Calculated properties

| Crystal | Space group | Case | Functional | Result | measured |
|---|---|---|---|---|---|
| Hf2Nb2CN3 | Pm | -0.75% biaxial strain in the (001) plane | DFT (PBEsol) | near-Fermi-level density of states (DOS, window half-width ≈ 0.2 eV) 0.313 states/eV per atom; elastic strain energy 2.176 meV per atom; direction-averaged in-plane stress σip (positive for tension) -4.095 GPa | - |
| Sr2PdO3 | Immm | -1% uniaxial strain along [001] | HSE06@PBE | theoretical direct gap Eg,dir 2.264 eV | - |
| VWS2Se2 | - | sheet, +1% uniaxial strain in its plane, at right angles to a shortest lattice vector | DFT (PBE) | near-Fermi-level density of states (DOS, window half-width ≈ 0.2 eV) 0.558 states/eV per atom | - |
| InCu2BiSb2 | R3m | - | PET-OMat-S (machine-learned potential) | ΔHf 0.1 eV per atom | - |
| Ge3Si | P-4m2 | - | SevenNet-0 (machine-learned potential) | ΔHf 0.0 eV per atom | - |
| CrMn3Ge4 | R3 | - | DFT (PBE) | mean atomic volume 14 Å3/atom | - |
| NiAs-type MoN | P63/mmc | -1.5% uniaxial strain along [0001] | DFT (PBE) | near-Fermi-level density of states (DOS, window half-width ≈ 0.2 eV) 0.473 states/eV per atom; Fermi velocity averaged over the Fermi surface 6.904 10⁵ m/s; elastic strain energy 4.754 meV per atom; σ_uniaxial (tensile > 0) -9.953 GPa | - |
| cubic Fe3O4 | - | +2% uniaxial strain along [001], other dimensions held | DFT-LDA | magnetic moment 0.6 μB/atom | unstrained Fe3O4 (inverse spinel (magnetite), Fd-3m): saturation moment per atom = 0.581 μB (0 K) |